DFT results

r²SCAN run on CuGa3Hf3 (Cmcm), (0 1 0) face finished: surface energy σ = 1.89 J/m²
r²SCAN run on As8B15InP8 (C2), (2 0 1) face finished: surface energy σ = 1.37 J/m²
r²SCAN run on TaRu2 (Pnma), (013) surface finished: surface energy σ = 2.72 J/m²
r²SCAN run on IrZn4 (I4/m), (1 1 0) face finished: surface energy σ = 1.15 J/m²
r2SCAN+D4 run on N3Y4 (R-3m), (01-18) face finished: surface energy σ = 1.22 J/m²
r2SCAN+rVV10 run on Al2Na7Sb5 (P21/m), (2 3 -1) face finished: surface energy σ = 0.51 J/m²
r²SCAN run on B2 RhAl (Pm-3m), (210) surface finished: surface energy σ = 2.36 J/m²
r2SCAN+rVV10 run on F56I7NbXe8 (I4), (1 1 0) face finished: surface energy σ = 0.16 J/m²